[r2SCAN meta-GGA] LiZnFeMo3O8 in R3m: formation energy from the elements = -1.95 eV/atom
[DFT (PBEsol)] Ir4GaGe3 in Pm: calculated band-gap energy = 0.00 eV
[r2SCAN meta-GGA] half-Heusler ScRhTe: formation energy from the elements = -1.20 eV/atom
[r2SCAN meta-GGA] CaRh3Si2 in Imma: K_0 = 166 GPa
[r2SCAN meta-GGA] CaB2O4(II), (010)-oriented surface: ionisation energy = 6.66 eV
[rev-vdW-DF2] CaMo2SiO4(PO4)2 in C2/c: volume = 13.6 Å3/atom
[r2SCAN meta-GGA] Be2AsN3 in Cmc2_1: K_0 = 203 GPa
[r2SCAN meta-GGA] (130)-oriented ordered Sn0.025Ge0.625Si0.35 surface in P-4 (remark: may be polar): γ_surf = 1.34 J/m2